DFT results

rVV10 predicts that triclinic C9H5N [P-1] has a frequency of the lowest Γ-point optical mode (negative values denote imaginary frequencies) of 26.75 cm^-1.
DFT (r2SCAN) gives RuCo2CuAl4 [I4/mmm] (+0.75% biaxial strain in the (001) plane) a perpendicular strain ε⊥ along the (001) normal of -0.940 %.